DFT results

rev-vdW-DF2 gives H loss from SiHCl3* to give SiCl3* and H* on the Si-terminated (112) facet of tetragonal-phase MoSi2 already carrying 16.9 F adatoms per nm² (1.24 nm² cell) (remark: the surface itself rearranges; the layer rearranges into a higher form than its reference, and a lower one may exist; may include a further rebuilding of the surface; further bonds break past the saddle) a Si-H distance in the transition state (breaking bond) of 2.34 Å, a magnitude of the transition state's imaginary frequency (rigid slab) of 24 cm-1, a net Bader charge on the adsorbate in the transition state of -0.86 e and a zero-point correction to the forward barrier of -0.04 eV.
rev-vdW-DF2 gives adsorbed Si2H6 + adsorbed Cl → adsorbed SiH3SiH2 + adsorbed HCl on Si-terminated NbSi2(10-12) a Si-H distance in the transition state (breaking bond) of 2.29 Å, a H-Cl distance in the transition state (forming bond) of 1.61 Å, a magnitude of the transition state's imaginary frequency (rigid slab) of 823 cm-1, a net Bader charge on the adsorbate in the transition state of -0.57 e and a zero-point correction to the forward barrier of -0.09 eV.
rev-vdW-DF2 gives dissociation of cyclo[C(CH2CH3)(SiH3)CHCHCHCH]* into cyclo[C(CH2CH3)(SiH2)CHCHCHCH]* and H* on the Ni-terminated (100) slab of δ-Ni2Si (b < a < c) (remark: it probably has a faster way to split) a Si-H distance in the transition state (breaking bond) of 2.09 Å, a magnitude of the transition state's imaginary frequency (rigid slab) of 343 cm-1, a net Bader charge on the adsorbate in the transition state of -0.15 e and a zero-point correction to the forward barrier of -0.04 eV.
rev-vdW-DF2 gives the reaction SiH4* → SiH3* + H* on Ni/Si-terminated NiSi(111) precovered with 1.3 (Cp) per nm² (1.54 nm² cell) (remark: the barrier may be too low, as DFT didn't follow the whole path) a Si-H distance in the transition state (breaking bond) of 2.03 Å, a magnitude of the transition state's imaginary frequency (rigid slab) of 505 cm-1, a net Bader charge on the adsorbate in the transition state of -0.05 e and a zero-point correction to the forward barrier of -0.06 eV.
rev-vdW-DF2 gives dissociation of adsorbed SiHOC(CH3)(CHC(CH3)(O)) into adsorbed SiOC(CH3)(CHC(CH3)(O)) and an adsorbed H atom on the (111) surface of Mo (remark: the barrier may be far too high, as the path may not begin at the reactant's lowest pose) a Si-H distance in the transition state (breaking bond) of 1.76 Å, a magnitude of the transition state's imaginary frequency (rigid slab) of 384 cm-1, a net Bader charge on the adsorbate in the transition state of -1.52 e and a zero-point correction to the forward barrier of -0.05 eV.
rev-vdW-DF2 gives the reaction SiH2CH3* → SiHCH3* + H* on Si-terminated TiSi(210) (axes b < c < a) a Si-H distance in the transition state (breaking bond) of 2.00 Å, a magnitude of the transition state's imaginary frequency (rigid slab) of 578 cm-1, a net Bader charge on the adsorbate in the transition state of -0.58 e and a zero-point correction to the forward barrier of -0.08 eV.
rev-vdW-DF2 predicts that SiHCl3(ads) → SiCl3(ads) + H(ads) on C54-TiSi2(131) (Si/Ti termination, a < b < c) (remark: further bonds break past the saddle) has a Si-H distance in the transition state (breaking bond) of 1.65 Å, a magnitude of the transition state's imaginary frequency (rigid slab) of 386 cm-1, a net Bader charge on the adsorbate in the transition state of -0.44 e and a zero-point correction to the forward barrier of -0.11 eV.
rev-vdW-DF2 gives the formation of SiN(C(CH3)(NCH(CH3)2))(CH(CH3)2)* and H* from SiHN(C(CH3)(NCH(CH3)2))(CH(CH3)2)* on the CoSi2(110) surface terminated by Co and Si atoms (remark: the saddle has no imaginary mode on a rigid slab; the surface itself rearranges) a Si-H distance in the transition state (breaking bond) of 2.00 Å, a net Bader charge on the adsorbate in the transition state of -0.50 e and a zero-point correction to the forward barrier of -0.06 eV.
rev-vdW-DF2 predicts that SiH2F* → SiHF* + H* on the Si-terminated TaSi2(10-12) surface (remark: the surface itself rearranges) has a Si-H distance in the transition state (breaking bond) of 2.01 Å, a magnitude of the transition state's imaginary frequency (rigid slab) of 464 cm-1, a net Bader charge on the adsorbate in the transition state of -0.62 e and a zero-point correction to the forward barrier of -0.09 eV.
rev-vdW-DF2 predicts that SiH2I2* → SiHI2* + H* on the Si-terminated NiSi2(111) surface has a Si-H distance in the transition state (breaking bond) of 1.99 Å, a magnitude of the transition state's imaginary frequency (rigid slab) of 356 cm-1, a net Bader charge on the adsorbate in the transition state of -0.45 e and a zero-point correction to the forward barrier of -0.14 eV.
rev-vdW-DF2 predicts that SiH2N(CH3)2* dissociation to SiHN(CH3)2* + H* on Si-terminated IrSi(011) (cell axes ordered b < a < c) has a Si-H distance in the transition state (breaking bond) of 1.57 Å, a magnitude of the transition state's imaginary frequency (rigid slab) of 36 cm-1, a net Bader charge on the adsorbate in the transition state of 0.28 e and a zero-point correction to the forward barrier of -0.01 eV.
rev-vdW-DF2 predicts that SiH2CH3* → SiHCH3* + H* on Ni(111) has a Si-H distance in the transition state (breaking bond) of 1.93 Å, a magnitude of the transition state's imaginary frequency (rigid slab) of 263 cm-1, a net Bader charge on the adsorbate in the transition state of 0.38 e and a zero-point correction to the forward barrier of -0.04 eV.
rev-vdW-DF2 gives the reaction SiH4* → SiH3* + H* on Ru(0001) precovered with 2.5 acac per nm² (1.59 nm² cell, acac: acetylacetonate) a Si-H distance in the transition state (breaking bond) of 2.19 Å, a magnitude of the transition state's imaginary frequency (rigid slab) of 241 cm-1 and a net Bader charge on the adsorbate in the transition state of 0.18 e.
rev-vdW-DF2 predicts that surface decomposition of SiHI* to SiI* + H* on the Si termination of tetragonal-phase WSi2(112) (remark: the barrier may be too low, as DFT didn't follow the whole path) has a Si-H distance in the transition state (breaking bond) of 2.01 Å, a magnitude of the transition state's imaginary frequency (rigid slab) of 402 cm-1, a net Bader charge on the adsorbate in the transition state of -0.31 e and a zero-point correction to the forward barrier of -0.05 eV.
rev-vdW-DF2 predicts that SiHF* → SiF* + H* on the Si-terminated Mo3Si(110) surface has a Si-H distance in the transition state (breaking bond) of 2.45 Å, a magnitude of the transition state's imaginary frequency (rigid slab) of 434 cm-1, a net Bader charge on the adsorbate in the transition state of -0.38 e and a zero-point correction to the forward barrier of -0.07 eV.
rev-vdW-DF2 gives the bond-breaking step that turns adsorbed SiH2CH2CHCH2 into adsorbed SiHCH2CHCH2 plus hydrogen adatom on Co/Si-terminated CoSi(100) a Si-H distance in the transition state (breaking bond) of 2.50 Å, a magnitude of the transition state's imaginary frequency (rigid slab) of 302 cm-1, a net Bader charge on the adsorbate in the transition state of -0.08 e and a zero-point correction to the forward barrier of -0.05 eV.
rev-vdW-DF2 predicts that the elementary step Si2H6* + Cl* → SiH3SiH2* + HCl* on Cu(111) has a Si-H distance in the transition state (breaking bond) of 2.08 Å, a H-Cl distance in the transition state (forming bond) of 1.50 Å, a magnitude of the transition state's imaginary frequency (rigid slab) of 488 cm-1, a net Bader charge on the adsorbate in the transition state of -0.17 e and a zero-point correction to the forward barrier of -0.12 eV.
rev-vdW-DF2 gives SiH3I* dissociation to SiH2I* + H* on Si-terminated PtSi(011) (cell axes ordered b < a < c) a Si-H distance in the transition state (breaking bond) of 1.61 Å, a magnitude of the transition state's imaginary frequency (rigid slab) of 191 cm-1, a net Bader charge on the adsorbate in the transition state of -0.13 e and a zero-point correction to the forward barrier of -0.06 eV.
rev-vdW-DF2 gives SiH2Cl2* → SiHCl2* + H* on the Si-terminated Mo5Si3(110) surface (remark: the barrier may be too low, as DFT didn't follow the whole path; it probably has a faster way to split) a Si-H distance in the transition state (breaking bond) of 1.81 Å, a magnitude of the transition state's imaginary frequency (rigid slab) of 51 cm-1, a net Bader charge on the adsorbate in the transition state of -0.48 e and a zero-point correction to the forward barrier of -0.02 eV.
rev-vdW-DF2 predicts that the reaction SiHCH3* → SiCH3* + H* on Si-terminated ZrSi2(021) (axes c < a < b) has a Si-H distance in the transition state (breaking bond) of 2.07 Å, a magnitude of the transition state's imaginary frequency (rigid slab) of 708 cm-1, a net Bader charge on the adsorbate in the transition state of -0.38 e and a zero-point correction to the forward barrier of -0.08 eV.
rev-vdW-DF2 gives H transfer from adsorbed cyclo[CH(SiH3)CHCHCHCH] to the Si-terminated RhSi(011) surface (MnP type, indexed with b < a < c) to form adsorbed cyclo[CH(SiH2)CHCHCHCH] (remark: the barrier may be too low, as DFT didn't follow the whole path; it probably has a faster way to split) a Si-H distance in the transition state (breaking bond) of 2.01 Å, a magnitude of the transition state's imaginary frequency (rigid slab) of 443 cm-1, a net Bader charge on the adsorbate in the transition state of -1.05 e and a zero-point correction to the forward barrier of -0.04 eV.
rev-vdW-DF2 predicts that F* + Si3H8* → HF* + SiH3SiH2SiH2* on Ru/Si-terminated CsCl-type RuSi(110) has a Si-H distance in the transition state (breaking bond) of 2.16 Å, a H-F distance in the transition state (forming bond) of 1.13 Å, a magnitude of the transition state's imaginary frequency (rigid slab) of 624 cm-1, a net Bader charge on the adsorbate in the transition state of 0.32 e and a zero-point correction to the forward barrier of -0.08 eV.